Simulation summary

## bare Ru(0001) versus amorphous TiO2 with 4.1 OH per nm², initial uptake of tricarbonyl(trimethylenemethane)ruthenium after the inhibitor butanal (100 Pa; a layer with a one-molecule gap in each cell wherever it stays), precursor at 10 Pa
transition-state theory on optB88-vdW//r²SCAN+rVV10 (no better than guessing on published processes) results
remark: r2SCAN+rVV10 missed its lab check on sticking probabilities; first steps on ideal surfaces, not a film's selectivity; one patch of a glass that a learned potential made; this approach missed its lab check on selectivity; uptake on Ru(0001) is rough; uptake on TiO2 is rough
log10 of the uptake rate ratio of Ru(0001) to TiO$_2$ at 150 °C: 2.8
log10 of the uptake rate ratio of Ru(0001) to TiO$_2$ at 250 °C: 2.6